Computed values

Cd2Zn3Se5 in R3m, (11-20) surface, 6.1 Å film by WC -> ionisation energy 5.79 eV
PtOF2, 2D sheet by r2SCAN+D3(BJ)-ATM -> ionisation energy 9.30 eV
GaSe, tellurium on the selenium site (site 1 of 3) in a sheet, substitution level 1/18 by HSE06 -> ionisation energy 5.96 eV
Cs2CdGeTe4 in I-42m, (100) surface, 9.0 Å film by WC -> ionisation energy 5.11 eV
SrNiF4 in Cmc21, (010) surface, 14.3 Å film by LDA (remark: not the ground state) -> ionisation energy 5.26 eV
(11-20) SrMg2F6 surface in P-31m, no. 162, 10.5 Å slab by PBEsol -> ionisation energy 8.34 eV
Ca2CdBi2 in Cmc21, (100) surface, 7.1 Å film by vdW-DF2 -> ionisation energy 4.26 eV
MnCr2TeO8 in Cmmm, (100) surface, 9.5 Å film by HSE06 (remark: not the ground state) -> ionisation energy 6.14 eV